Simulation summary

Compound & Symmetry & Case & Functional & Remark & Result \\
\hline
Sr$_3$Zn$_3$BiAs$_2$H$_3$ & R3 & - & LDA+U & - & reciprocal of the direction-averaged inverse hole effective mass 0.399 mₑ; energy relative to the composition-weighted average of SrZnBiH and SrZnAsH in their P3m1 forms 11.26 meV atom⁻¹ \\
Li2Be2PAs & P4mm & - & PET-OMAD-S (machine-learned potential) & - & minimum optical phonon frequency ω$_{min}$ at the Γ point (imaginary modes negative) 157.4 cm⁻¹ \\
MgZn$_2$O$_3$ & I$\bar{4}$m2 & (001) biaxial strain, ε = -2% & PET-OMat-S (machine-learned potential) & - & V/N 12.2 Å3/atom \\
Y3CuAl5 & P-62m & - & HSE06 & doubtful: it includes the strain energy of another functional's geometry & ΔH$_f$ -0.57 eV per atom \\
dititanium carbide (Ti$_2$C) & Fd$\bar{3}$m & - & r2SCAN & - & K$_0$ 148 GPa \\
HfSn2S6 & P-31m & - & HSE06+D3(BJ) & - & calculated E$_g$ (direct) 1.764 eV \\
KZnSH & R$\bar{3}$m & - & r2SCAN & - & calculated E$_g$ 3.02 eV \\
MgCd$_2$HgO$_4$ & Cmmm & - & PBEsol & - & ΔH$_f$ -1.23 eV per atom \\
Zr4Pt3NiGe4 & R3m & - & PET-OMat-S (machine-learned potential) & - & K$_0$ 142 GPa \\
ZrW$_2$Mo$_2$C$_5$ & P3m1 & at the lattice parameters of TaW$_2$Mo$_2$C$_5$ & PBEsol & - & density of electronic states g(E) within roughly 0.2 eV on either side of the Fermi level 0.363 states/eV per atom \\
B$_2$NP & P$\bar{4}$m2 & (001) biaxial strain, ε = -1% & r2SCAN & - & total energy per atom referenced to zero strain 3.001 meV atom⁻¹; mean in-plane stress σ$_∥$ (positive = tensile) -5.314 GPa \\
ordered Li$_3$As$_{0.5}$Sb$_{0.5}$ & P$\bar{6}$m2 & - & PET-OMAD-S (machine-learned potential) & - & elastic stiffness coefficient c$_{44}$ 16.25 GPa; Poisson's ratio (Voigt–Reuss–Hill average) 0.178; longitudinal wave velocity of the polycrystalline aggregate 4.786 km s⁻¹; speed of sound (shear waves, polycrystal) 2.997 km s⁻¹; θ$_D$^el 378.3 K \\